DFT results

| Formula | Space group | Method | Result |
|---|---|---|---|
| SrCeV2O8 | I-4m2 | r2SCAN meta-GGA | average volume of strontium atoms by Bader partitioning 15.2 Å³; average volume of cerium atoms by Bader partitioning 15.5 Å³; average volume of vanadium atoms by Bader partitioning 7.6 Å³; average volume of oxygen atoms by Bader partitioning 15.9 Å³ |
| Nb₆Mo₅Al | Immm, #71 | r2SCAN meta-GGA | average volume of niobium atoms by Bader partitioning 15.5 Å³; average volume of molybdenum atoms by Bader partitioning 18.6 Å³; average volume of aluminum atoms by Bader partitioning 14.5 Å³ |
| Y₃PdZn₃ | Imm2, #44 | r2SCAN meta-GGA | average volume of yttrium atoms by Bader partitioning 18.0 Å³; average volume of palladium atoms by Bader partitioning 25.6 Å³; average volume of zinc atoms by Bader partitioning 24.9 Å³ |
| CaPbMo₂O₈ | P3̄m1, #164 | r2SCAN meta-GGA | average volume of calcium atoms by Bader partitioning 12.3 Å³; average volume of lead atoms by Bader partitioning 21.6 Å³; average volume of molybdenum atoms by Bader partitioning 11.2 Å³; average volume of oxygen atoms by Bader partitioning 18.2 Å³ |
| RhPd | P3m1 | r2SCAN meta-GGA | average volume of rhodium atoms by Bader partitioning 14.0 Å³; average volume of palladium atoms by Bader partitioning 14.6 Å³ |
| Li2UO3 | Cmmm | r2SCAN+U | average volume of lithium atoms by Bader partitioning 3.4 Å³; average volume of uranium atoms by Bader partitioning 17.6 Å³; average volume of oxygen atoms by Bader partitioning 17.5 Å³ |
| YNb₂Ga₄ | I4/mmm, #139 | r2SCAN meta-GGA | average volume of yttrium atoms by Bader partitioning 15.6 Å³; average volume of niobium atoms by Bader partitioning 17.0 Å³; average volume of gallium atoms by Bader partitioning 19.0 Å³ |
| Mg₂CuAl | P4mm, #99 | r2SCAN meta-GGA | average volume of magnesium atoms by Bader partitioning 11.6 Å³; average volume of copper atoms by Bader partitioning 25.1 Å³; average volume of aluminum atoms by Bader partitioning 20.9 Å³ |
| Y2Mn2O7 | Fd-3m | r2SCAN+U | average volume of yttrium atoms by Bader partitioning 11.8 Å³; average volume of manganese atoms by Bader partitioning 6.8 Å³; average volume of oxygen atoms by Bader partitioning 12.1 Å³ |
| Pd₁₄GaAl | P4/mmm, #123 | r2SCAN meta-GGA | average volume of palladium atoms by Bader partitioning 15.5 Å³; average volume of gallium atoms by Bader partitioning 11.5 Å³; average volume of aluminum atoms by Bader partitioning 6.7 Å³ |
| Ba₂InTiTe₅ | Cmc2₁, #36 | r2SCAN+rVV10 | average volume of barium atoms by Bader partitioning 28.4 Å³; average volume of indium atoms by Bader partitioning 22.9 Å³; average volume of titanium atoms by Bader partitioning 13.2 Å³; average volume of tellurium atoms by Bader partitioning 43.6 Å³ |
| Li₆CdPb | R3̄m, #166 | r2SCAN meta-GGA | average volume of lithium atoms by Bader partitioning 4.1 Å³; average volume of cadmium atoms by Bader partitioning 58.6 Å³; average volume of lead atoms by Bader partitioning 64.0 Å³ |
| Y₃In₃Al₂ | Cmcm, #63 | r2SCAN meta-GGA | average volume of yttrium atoms by Bader partitioning 18.3 Å³; average volume of indium atoms by Bader partitioning 32.6 Å³; average volume of aluminum atoms by Bader partitioning 21.6 Å³ |
| Au₃InGaSb | P2₁/m, #11 | r2SCAN meta-GGA | average volume of gold atoms by Bader partitioning 22.7 Å³; average volume of indium atoms by Bader partitioning 18.8 Å³; average volume of gallium atoms by Bader partitioning 14.2 Å³; average volume of antimony atoms by Bader partitioning 22.6 Å³ |
| RbGdMo₂O₈ | P3̄m1, #164 | r2SCAN meta-GGA | average volume of rubidium atoms by Bader partitioning 26.8 Å³; average volume of gadolinium atoms by Bader partitioning 15.1 Å³; average volume of molybdenum atoms by Bader partitioning 11.6 Å³; average volume of oxygen atoms by Bader partitioning 20.1 Å³ |
| Zr₅InGa₂ | I4/mcm, #140 | r2SCAN meta-GGA | average volume of zirconium atoms by Bader partitioning 18.6 Å³; average volume of indium atoms by Bader partitioning 30.4 Å³; average volume of gallium atoms by Bader partitioning 23.6 Å³ |
| Na₄Al₃Ge₃O₁₂Cl sodalite | - | r2SCAN meta-GGA | average volume of sodium atoms by Bader partitioning 9.6 Å³; average volume of aluminum atoms by Bader partitioning 3.6 Å³; average volume of germanium atoms by Bader partitioning 8.0 Å³; average volume of oxygen atoms by Bader partitioning 19.6 Å³; average volume of chlorine atoms by Bader partitioning 45.7 Å³ |
| LaPtGaAl₂ | I4mm, #107 | r2SCAN meta-GGA | average volume of lanthanum atoms by Bader partitioning 22.1 Å³; average volume of platinum atoms by Bader partitioning 34.2 Å³; average volume of gallium atoms by Bader partitioning 23.9 Å³; average volume of aluminum atoms by Bader partitioning 10.1 Å³ |
| C₅H₁₀ClNO | P2₁2₁2₁, #19 | r2SCAN+rVV10 | average volume of carbon atoms by Bader partitioning 8.2 Å³; average volume of hydrogen atoms by Bader partitioning 6.0 Å³; average volume of oxygen atoms by Bader partitioning 16.4 Å³; average volume of nitrogen atoms by Bader partitioning 10.9 Å³; average volume of chlorine atoms by Bader partitioning 34.5 Å³ |
| RuV₄S₈ | P6₃/mmc, #194 | r2SCAN meta-GGA | average volume of ruthenium atoms by Bader partitioning 13.7 Å³; average volume of vanadium atoms by Bader partitioning 9.1 Å³; average volume of sulfur atoms by Bader partitioning 19.6 Å³ |
| LaIr₂Si | Cmcm, #63 | r2SCAN meta-GGA | average volume of lanthanum atoms by Bader partitioning 19.6 Å³; average volume of iridium atoms by Bader partitioning 23.1 Å³; average volume of silicon atoms by Bader partitioning 10.2 Å³ |
| Cs₂Cu₂HfTe₄ | C222, #21 | r2SCAN+rVV10 | average volume of cesium atoms by Bader partitioning 37.3 Å³; average volume of copper atoms by Bader partitioning 17.1 Å³; average volume of hafnium atoms by Bader partitioning 16.4 Å³; average volume of tellurium atoms by Bader partitioning 42.6 Å³ |
| C₁₀H₇ClN₂O₂ | P2₁, #4 | r2SCAN+rVV10 | average volume of carbon atoms by Bader partitioning 9.1 Å³; average volume of hydrogen atoms by Bader partitioning 5.4 Å³; average volume of oxygen atoms by Bader partitioning 16.7 Å³; average volume of nitrogen atoms by Bader partitioning 14.9 Å³; average volume of chlorine atoms by Bader partitioning 28.4 Å³ |
| Co4PdAl5 | P4/mmm | r2SCAN meta-GGA | average volume of cobalt atoms by Bader partitioning 18.2 Å³; average volume of palladium atoms by Bader partitioning 20.3 Å³; average volume of aluminum atoms by Bader partitioning 5.4 Å³ |